Computed values

| Crystal | Symmetry | Case | Theory | Remark | Result |
|---|---|---|---|---|---|
| CsCu4S3 | P4/mmm, tetragonal | cobalt-for-copper substitution, substitution level 1/16 | DFT-PBEsol | - | electronic density of states near the Fermi level (within about 0.4 eV) 0.508 states/eV per atom; spin polarisation near the Fermi level -5.65 %; total magnetic moment per cell 2.703 μ_B; largest single-site spin moment (m_max) 1.736 μ_B |
| Ge2ZrF8 | C2/m, monoclinic | - | vdW-DF3-opt2 | doubtful | orientationally averaged effective hole mass (harmonic average) 1.659 m_e |
| Ti6CoRu7Al2 | C2, monoclinic | - | PET-OMat-S (machine-learned potential) | - | Hill-averaged shear modulus G_H 102.1 GPa; Young's modulus E in the Hill approximation 261.5 GPa; max. Γ phonon freq. (computed cell) 388.5 1/cm; alloy formation enthalpy from the I4/mmm parent compounds Ti3Ru4Al and Ti3Co4Al -5.798 meV per atom; ν (Hill average) 0.280; aggregate compressional wave velocity V_P 6.421 km s⁻¹ |
| Fe2P2O7 | C2/m, monoclinic | antimony-for-phosphorus substitution, substitution level 1/6 | r2SCAN+rVV10 | - | total magnetic moment per cell 24 μ_B; largest single-site spin moment (m_max) 3.606 μ_B |
| MgSc2Pd3(10-10) surface | P-3m1, trigonal | 7.9-Å-thick slab | DFT-r2SCAN | - | mean nearest-neighbour distance 2.701 Å; z_max − z_min of the slab's atomic positions 6.575 Å; minimum atomic pair distance r_min 2.627 Å |
| RuO2 | P42/mnm | (110) surface, 6.3 Å film | DFT-r2SCAN | - | mean nearest-neighbour distance 1.907 Å; z_max − z_min of the slab's atomic positions 5.727 Å; minimum atomic pair distance r_min 1.843 Å |
| V3Ni2 | I4/mmm, tetragonal | - | MACE-MPA-0 (machine-learned potential) | - | softest optical mode frequency at q = 0 (negative if unstable) 102.8 1/cm |
| Sr4As3PF4 | Cm | - | optB88-vdW | doubtful: it includes the strain energy of another functional's geometry | alloy formation enthalpy from the Cmcm parent compounds SrAsF and SrPF 4.660 meV per atom |
| TiCuAl4 | I4/mmm | neutral Cu vacancy, 24-atom cell, from the pure elements | DFT-r2SCAN | - | ΔE_f 1.64 eV |
| ZrMoGe(100) surface | Pnma, orthorhombic | 7.0-Å-thick slab | DFT-HSE06 | - | calculated VBM–CBM gap 0.00 eV |
| LaNbMnGe2 | I-4m2, tetragonal | - | DFT-PBEsol | without LO-TO splitting | highest phonon wavenumber at q = 0 (without LO–TO splitting) 258 1/cm |
| BeGaAlSe4 | I-4, tetragonal | indium-for-aluminum substitution, substitution level 1/8 | DFT-HSE06 | - | calculated width of the largest electronic gap close to E_F 2.637 eV; calculated gap between the highest occupied and lowest unoccupied levels 2.637 eV |
| VGa3(100) surface | I4/mmm, tetragonal | 3.7-Å-thick slab | DFT (LDA) | - | calculated VBM–CBM gap 0.00 eV |
| Rh2PdZn3 | P4/mmm, tetragonal | - | PET-MAD-S 1.6 (machine-learned potential) | - | softest optical mode frequency at q = 0 (negative if unstable) 98.44 1/cm |
| FeCo2Pt5Ni2 | P4/mmm | (110) surface, 3.8 Å film | SevenNet-l3i5 (machine-learned potential) | - | specific surface energy 1.46 J/m^2 |
| Zr8N3O2 | C2/m, monoclinic | tin-for-zirconium substitution (next to 2 N and 2 O), substitution level 1/16 | r2SCAN+SOC | - | electronic density of states near the Fermi level (within about 0.4 eV) 0.436 states/eV per atom |